low-density non-crystalline InGaZnO4 (mass density 4.75 g/cm³), O atom (bonded to 3 Ga; 2.65 Å from the defect) at an O vacancy holding two H (charge 0; as two H on metals; the missing O was bonded to 1 Ga and 2 Zn; nearest metals Ga at 1.8 Å, Zn at 2.0 Å, Zn at 2.8 Å, In at 2.9 Å and Ga at 3.7 Å); LAK on r2SCAN geometries (remark: such values missed their lab check; a learned potential made the glass); quadrupole coupling C_Q of ¹⁷O 4.27 MHz